Calculated properties

compound; symmetry; theory; lowest bright exciton energy (incl. any SOC shift) [eV]
SiO(SeO3); P21; derived from HSE06, and from the Bethe-Salpeter equation (on r²SCAN's bands, from G0W0's gap), with any spin-orbit correction; 5.24